Simulation summary

According to HSE06, the (10-10) wurtzite silicon carbide surface (8.0-Å-thick slab passivated with hydrogen) has an ionization potential of 5.6 eV.

At the r2SCAN level, the (11-20) SrAgAs surface in P63/mmc, no. 194 (thickness t = 8.9 Å) shows an ionization potential of 3.7 eV.

At the PBEsol level, the (1 0 0) Sc2AlN3 surface in C2/m, no. 12 (thickness t = 13.8 Å) shows an ionization potential of 4.1 eV.

According to HSE06@PBE, the (1 0 1) ordered Na2S0.5Se0.5 surface in P4/mmm, no. 123 (thickness t = 3.8 Å) has an ionization potential of 4.6 eV.